Simulation summary

ZnHg4Se2Te3 (I-4m2), +0.5% biaxial strain parallel to (001) / MACE-MPA-0 (machine-learned potential) / strain energy per atom: 0.202 meV/atom / mean in-plane normal stress in the tension-positive convention: 0.195 GPa
FeCoPd6 (P4/mmm), -2.25% biaxial strain parallel to (001) / rVV10 / strain energy per atom: 8.812 meV/atom / mean in-plane normal stress in the tension-positive convention: -4.303 GPa
UReB3 (P6_3/mmc), under uniaxial strain of +0.8% in the [11-20] direction / HSE06 hybrid DFT / strain energy per atom: 1.294 meV/atom / uniaxial stress (tension positive): 4.468 GPa
NpFe2Si2 (I4/mmm), (001) plane strained biaxially by +4.5%, remaining dimensions unchanged / MACE-MPA-0 (machine-learned potential) / strain energy per atom: 55.67 meV/atom / mean in-plane normal stress in the tension-positive convention: 12.04 GPa